{"compound": "an O vacancy near the interface of amorphous HfO2 on amorphous SiO2", "system": "0.8 Å into the amorphous SiO2 from interface 1", "method": "HSE", "remark": "one site in one model; a nearby site is lower; a lower state of another sort isn't counted; includes a wider rearrangement of the stack; an unsure charge correction; this method missed its lab check", "thermodynamic charge-state transition energy (0/-2) measured from the valence band top of amorphous HfO2 [eV]": 5.33}